compound, case, theory, remark, net atomic charge of that N from Bader analysis [e]
N dopant at the O site of amorphous Ga-Zn-O with cation ratio Ga:Zn = 2:1, "charge state q = 0, N with Ga neighbors at 1.88 Å, 1.90 Å and 1.92 Å", r2SCAN, a learned potential made the glass, -1.20